DFT results

Formula & Space group & Case & Theory & Remark & Result \\
\hline
Co1 Cu1 & P63/mmc & - & PBEsol & - & DOS within ~0.2 eV of EF 1.025 states/eV per atom; DOS spin polarization near EF -65.37 %; maximum spin magnetic moment on a single atom 1.550 Bohr magnetons; Hill-averaged shear modulus GH 73.25 GPa; isotropic Young's modulus in the Voigt–Reuss–Hill (VRH) scheme 194.6 GPa; elastic tensor component C11 320.3 GPa \\
C1 Ge1 Si1 Sn1 & P3m1 & - & LDA & - & DOS within ~0.2 eV of EF 0.075 states/eV per atom \\
Cu1 O2 Sn1 & P4mm & sheet, 2L & PBE+D3(BJ) & doubtful & DOS within ~0.2 eV of EF 0.276 states/eV per atom \\
ordered Mo0.5W0.5N & P-6m2 & (11-20) face, d_slab = 8.5 Å & PBEsol & - & DOS within ~0.2 eV of EF 0.517 states/eV per atom \\
B1 Sc1 Se3 & I-4m2 & - & LDA & - & DOS within ~0.2 eV of EF 0.314 states/eV per atom; Hill-averaged shear modulus GH 44.75 GPa; isotropic Young's modulus in the Voigt–Reuss–Hill (VRH) scheme 115.2 GPa; elastic tensor component C11 155.3 GPa; elastic tensor component C12 95.32 GPa; elastic tensor component C13 36.04 GPa \\
B2 Co1 Fe1 & Pmn21 & (100) face, d_slab = 4.5 Å & PBEsol & - & DOS within ~0.2 eV of EF 0.644 states/eV per atom; DOS spin polarization near EF -44.62 %; maximum spin magnetic moment on a single atom 1.646 Bohr magnetons \\
Al2 Co1 Pt1 & Pmc21 & (010) face, d_slab = 15.5 Å & PBE & - & DOS within ~0.2 eV of EF 0.722 states/eV per atom \\
MgAl & R-3m & (10-10) surface, 7.0 Å film & PBEsol & - & DOS within ~0.2 eV of EF 0.469 states/eV per atom \\
Rh2SiGe & Pmc21 & (010) surface, 19.3 Å film & PBE & - & DOS within ~0.2 eV of EF 0.347 states/eV per atom \\
Al3 Cu1 & Pm-3m & (111) face, d_slab = 6.7 Å & PBE & - & DOS within ~0.2 eV of EF 0.406 states/eV per atom \\
Co1 Pt1 Si4 & R-3m & - & PBE & - & DOS within ~0.2 eV of EF 0.188 states/eV per atom \\
Au1 Li2 Mg3 & P-3m1 & (10-10) face, d_slab = 4.0 Å & PBEsol & - & DOS within ~0.2 eV of EF 0.470 states/eV per atom \\